First-principles data

| Compound | Space group | Case | Method | Remark | Formation energy [eV] | measured |
|---|---|---|---|---|---|---|
| YSc5N6 | C2/m | neutral Sc vacancy (site 1 of 3), 24-atom cell, from the pure elements | PBEsol | doubtful: it includes the strain energy of another functional's geometry | 9.70 | - |
| Pb2AlNbO6 | Pm | neutral Nb-on-Pb antisite, 30-atom cell, from the pure elements | PBEsol | - | 0.79 | - |
| orthorhombic Ru2PSb | Pmn21 | neutral native phosphorus interstitial (P_i), 32-atom supercell, referenced to the pure elements | PBE | - | 1.71 | - |
| monoclinic HfZr5N6 | C2/m | neutral zirconium vacancy (V_Zr) (site 2 of 3), 24-atom supercell, referenced to the pure elements | r2SCAN+D3(BJ) | doubtful: it includes the strain energy of another functional's geometry | 2.80 | - |
| PbSnSeTe | R3m | neutral Pb vacancy, 28-atom cell, from the pure elements | RPBE | doubtful: it includes the strain energy of another functional's geometry | 1.22 | - |
| monoclinic MgHfRe2Fe2 | Pm | neutral iron vacancy (V_Fe) (site 1 of 3), 36-atom supercell, referenced to the pure elements | r²SCAN | doubtful: it includes the strain energy of another functional's geometry | 2.12 | - |
| AuAgTe4 | P2/c | neutral Te vacancy (4-fold site), 24-atom cell, from the pure elements | PET-OMAD-S (machine-learned potential) | - | 0.96 | - |
| trigonal In3P2Sb | P3m1 | neutral phosphorus on the antimony site (P_Sb), 24-atom supercell, referenced to the pure elements | PBEsol | - | -0.43 | - |
| GeBi2Te4 | R-3m | neutral Bi vacancy, 28-atom cell, from the pure elements | PBEsol | doubtful: it includes the strain energy of another functional's geometry | 2.43 | - |
| rhombohedral Sb | R-3m | neutral monovacancy (V_Sb), 32-atom supercell, referenced to the pure elements | PBE+D3(BJ) | doubtful: it includes the strain energy of another functional's geometry | 1.61 | Sb (rhombohedral, R-3m): vacancy formation energy 1.4 eV |
| CaF2-type NiSi2 | - | neutral nickel vacancy (V_Ni), 24-atom cell, Ni-rich growth conditions | PBEsol | - | 2.43 | - |
| trigonal Ta6CN2 | P312 | neutral oxygen at an interstitial site (O_i), 27-atom supercell, referenced to the pure elements | PBE | - | -1.22 | - |
| zinc-blende ScN | F-43m | neutral scandium vacancy (V_Sc), 32-atom cell, N-rich growth conditions | r²SCAN | - | 6.14 | - |
| tetragonal CsAgO | I4/mmm | neutral hydrogen at an interstitial site (H_i), 36-atom supercell, referenced to the pure elements | PBE | - | 0.75 | - |
| graphite (C) | P63/mmc | neutral F interstitial, 36-atom cell, from the pure elements | r²SCAN | doubtful: it includes the strain energy of another functional's geometry | 0.51 | - |
| beta-Si3N4 | - | neutral silicon vacancy (V_Si), 28-atom cell, Si-rich growth conditions | LDA | - | 12.42 | - |
| monoclinic TaNb5AsP5 | Cm | neutral arsenic on the niobium site (As_Nb) (site 5 of 5), 36-atom supercell, referenced to the pure elements | PBE | doubtful: it includes the strain energy of another functional's geometry | 4.50 | - |
| trigonal Ga2TeSe | P3m1 | neutral tellurium vacancy (V_Te) (site 2 of 2), 32-atom supercell, referenced to the pure elements | PBE+D3(BJ) | doubtful | 2.28 | - |
| Re3As2S3 | P-62m | neutral Re vacancy, 24-atom cell, from the pure elements | PET-OMAD-S (machine-learned potential) | - | -0.75 | - |
| MgAlB4 | Immm | neutral Al vacancy, 24-atom cell, from the pure elements | LDA | doubtful: it includes the strain energy of another functional's geometry | 2.33 | - |
| rhombohedral GeSb2Te4 | R3m | neutral germanium vacancy (V_Ge), 28-atom supercell, referenced to the pure elements | LDA | doubtful: it includes the strain energy of another functional's geometry | 1.37 | - |
| tetragonal HfSnSi2O8 | I-4m2 | neutral silicon vacancy (V_Si) (site 1 of 2), 36-atom supercell, referenced to the pure elements | MACE-MPA-0+D3(BJ) (machine-learned potential) | - | 14.76 | - |
| SnGeC2 | - | neutral carbon vacancy (V_C) (next to 2 Ge and 1 Sn) in a sheet, 32-atom supercell, referenced to the pure elements | MACE-MPA-0 (machine-learned potential) | - | -0.50 | - |
| 15R-SiC | - | neutral silicon vacancy (V_Si) (site 2 of 5), 70-atom cell, Si-rich growth conditions | PBEsol | - | 8.23 | - |